DFT results

Task: estimate the PBE result for thortveitite (scandium pyrosilicate) in C2/m, no. 12 (+3% (001) biaxial strain).
Answer: calculated smallest direct gap 4.414 eV